A (010) slab of SbSe2 in C2/m, monoclinic was studied in r²SCAN+D4, where its surface energy equals 0.3 J/m².

Cs2GaNaP2 in Ibam, orthorhombic was studied in HSE, where its theoretical band gap equals 2.2 eV.

Nb3B2 in P4/mbm was studied in LDA, where its net moment equals 0.0 μB per atom.

Within r²SCAN, BaCu10P4 in C2/m is found to have a net moment of 0.0 μB per atom.

Within r²SCAN+D4, SSe2Zr2 in P21/m, monoclinic is found to have a volume of 23 Å³ per atom.

Within HSE, Br2Ca2O5Ti2 in I4/mmm, tetragonal is found to have a theoretical least direct gap of 3.75 eV and a theoretical band gap with spin-orbit coupling of 3.58 eV.

Within r²SCAN, B4Cr2V in Immm, orthorhombic is found to have a bulk modulus of 224 GPa.

Al5La3O12 in Ia-3d, cubic (gap: HSE06, wavelength: 589, thickness: 500) was studied in r²SCAN with independent particles and HSE06's gap, at long wavelengths, where its long-wave refractive index by independent particles equals 1.84 and its long-wave birefringence by independent particles equals 0.000.

Within r²SCAN, Zr2TiC3 in P-3m1 is found to have an energy of formation of -0.9 eV per atom.

Within r²SCAN, HfZr2N3 in P-3m1 (anion: N) is found to have an energy of hydrolysis to NH3 of -1.65 eV per H₂O.

A (11-21) slab of Au2BaPd3 in P6/mmm, hexagonal was studied in r²SCAN, where its surface energy equals 1.1 J/m².

The (101) surface of Lu12NbSb3O28 in C2/m was studied in r²SCAN, where its surface energy equals 1.0 J/m².